Simulation summary

Task: estimate the r2SCAN+D4 result for metatelluric acid (H₂TeO₄) [#14].
Answer: net spin moment 0.00 μB per atom

Task: estimate the r2SCAN result for Y₃Pd₆Al₂ [#229].
Answer: formation enthalpy -0.92 eV atom⁻¹

Task: estimate the r2SCAN result for Ba₄Sr₃IClF₁₂ [#174].
Answer: mean atomic volume 18.9 Å³ per atom

Q: What does r2SCAN give for Pb₄PtIr₃O₁₃ [#160]?
A: The formation enthalpy is -1.08 eV atom⁻¹.